[r2SCAN+rVV10] NbSiN3 (space group #156): theoretical least direct gap = 2.23 eV
[r2SCANh] YBiO2(TeO3) (space group #8): net magnetic moment = 0.00 μB per atom
[r²SCAN] K2Ag(CN)2 (space group P-1): volume = 28.6 Å³ per atom
[r2SCAN+U] Cr3TeO8 (space group #71): density = 5.58 g/cm³
[r²SCAN] La6NiSn2 (space group #71): volume = 32.1 Å³ per atom
[r²SCAN] NaBa2Ag3S4 (space group #115): net magnetic moment = 0.00 μB per atom
[r2SCAN+rVV10] La6PdI10 (space group #139): density = 6.22 g/cm³, energy above competing phases = 54 meV/atom, cohesive energy = 4.11 eV/atom, states at Fermi level = 0.50 per eV per atom
[r2SCAN+rVV10] NaAgPb2F6 (space group #146): lowest optical vibration at Γ = 78 cm⁻¹, highest vibration at Γ, with the longitudinal shift = 374 cm⁻¹
[r2SCAN+rVV10] NiSi (nickel monosilicide) (space group #59): net magnetic moment = 0.00 μB per atom
[r2SCAN+U] Bi2NiTiO6 (space group Pc): volume = 12.5 Å³ per atom
[r2SCAN+D4] PtGeI6 (space group #148): volume = 39.5 Å³ per atom
[r2SCAN, of the electrons alone, at long wavelengths] BaPa2O6 (space group P-3m1): refractive index = 2.201, birefringence = 0.009
[PBE] MgCrF6 (space group R-3): net magnetic moment = 0.25 μB per atom
[r²SCAN] Cs6SrS4 (space group #186): theoretical band gap = 2.47 eV
[r²SCAN] MgThF6 (space group #225): density = 4.10 g/cm³, energy above competing phases = 85 meV/atom, cohesive energy = 5.74 eV/atom
[r2SCAN+U+rVV10] NiCrBr4 (space group #7): volume = 25.0 Å³ per atom
[r²SCAN] Rb2NaAg2O4 (space group #63): largest atomic moment = 0.37 μB, magnetisation = 0.00 T, lead of parallel spins over the best other order = -29 meV per magnetic atom
[r²SCAN] PdSn2Bi (space group P-3m1): net magnetic moment = 0.00 μB per atom
[r²SCAN] Mg4FeH6 (space group #65), gap: HSE06, wavelength: 589, thickness: 500: theoretical Kane energy of the transition across the least direct gap = 3.39 eV
[r²SCAN] Li2CdSn (space group #194): formation energy = -0.34 eV per atom
[r2SCAN, of the electrons alone, at long wavelengths] Rb2NaGaAs2 (space group #72): refractive index = 2.539, birefringence = 0.430
[r²SCAN] WBe2C2 (space group #164): volume = 8.2 Å³ per atom
[PBE with ACBN0's U's] SrCdO2 (space group #65): mean U of the most electronegative anion's p shell by ACBN0 = 7.6 eV
[HSE06] Sr3CuZnP3 (space group #146): theoretical least direct gap = 1.17 eV